DFT results

Q: What does GFN1-xTB (tight binding) give for ordered In0.75Al0.25N (space group Pm) ((100) in-plane biaxial strain of +1.5%)?
A: The energy relative to the unstrained cell is 3.272 meV/atom and the mean in-plane stress, positive in tension is 2.131 GPa.

Task: estimate the DFT-PBE result for MoRu3 (space group P63/mmc) (remark: doubtful).
Answer: density of states within about 0.2 eV of the Fermi level 1.018 states/eV per atom

Task: estimate the GW (G0W0 from PBE) result for Cs2CdSeSO6 (space group R3m) (at 4.5 GPa).
Answer: calculated band gap 5.75 eV

Task: estimate the DFT-PBEsol result for CdFeSe2 (space group Cm) (+3% shear deformation between [001] and [010]) (remark: doubtful).
Answer: density of states within about 0.4 eV of the Fermi level 0.744 states/eV per atom

Task: estimate the DFT-PBEsol result for ThAu2 (space group P6/mmm).
Answer: energy of formation -0.74 eV per atom

Q: What does rSCAN give for fcc Al (at 3 GPa)?
A: The density of states within about 0.2 eV of the Fermi level is 0.346 states/eV per atom and the mean Fermi velocity is 15.37 10⁵ m/s.

Q: What does DFT-PBE give for In3Ga2AlN6 (space group Cm) (ε_[001] = +0.5%, uniaxial)?
A: The calculated smallest direct gap is 0.541 eV.

Task: estimate the HSE06@PBE result for ordered Mg0.125Cd0.875Se0.375Te0.625 (space group Cm).
Answer: calculated smallest direct gap 1.272 eV